(2×1)-reconstructed Si(100) surface with each dimer capped by one OH and one H and all OH on the same side of the row, band of the Si-H stretch of SiH bonded to three Si (2 modes per cell) at the reacting site before the step O-H* + MoO2Cl2 → O-MoO2Cl* + HCl, 1.2 nm² cell; rev-vdW-DF2; mean length of the stretching bonds: 1.507 Å
(101)-oriented alpha-cristobalite SiO2 with 4.9 Q3 Si-OH surface sites per nm², band of the Hf-O stretch of OH bonded to Hf (one mode per cell) at the reacting site after the step Hf-O-H* + SiH3(NiPr2) → Hf-O-SiH3* + HNiPr2 (earlier: HfCl4 binds at O-H and loses Cl as HCl, then H2O replaces the grafted group's Cl with OH, releasing HCl (three times)), 1.6 nm² cell; rev-vdW-DF2 (remark: the product may have lower forms); mean length of the stretching bonds: 2.035 Å